an isolated pair of neutral Mg and Mo atoms, lowest electronic state found, relative to the separate atoms / scalar-relativistic MP2 (remark: not checked against measurements; less sure, as one determinant describes the pair poorly) / interaction energy at a separation of 0.8 Å 216.0 eV / interaction energy at a separation of 1.8 Å 5.563 eV